DFT results

pertechnetyl fluoride (TcO₃F) (P2₁/c) / DFT-HSE06 / calculated least direct gap 3.98 eV
FePd₃ (I4/mmm), neutral missing iron atom (V_{Fe}), Fe-rich growth conditions / DFT-r2SCAN / defect formation energy 1.9 eV
CoRuAlSi(110) surface (F4̄3m), sites: 1 / RPA, on RPBE's structures / adsorption energy of H in the RPA -0.47 eV
Zr2Ti19Al39 (Pmmm) / DFT-r2SCAN / shear modulus 87 GPa / Young's modulus 209 GPa
ThMnSi (Pnma) / SCAN / largest atomic moment 3.47 μB / magnetisation 0.00 T / size of the spin polarisation at Fermi level 0.00 % / lead of parallel spins over the best other order -125 meV per magnetic atom
tungsten trioxide (WO₃) (R3c) / r2SCAN+U / energy of formation -2.2 eV per atom [measured: WO3 (P21/c): formation enthalpy -843.4 kJ/mol]
LiIn₂Ga₂As₃Se₂ (I4̄m2) / r2SCAN+rVV10 / energy of formation -0.6 eV per atom
Ba₁₂MoSn₄P₁₁ (P1) / r2SCAN+rVV10 / energy of formation -0.9 eV per atom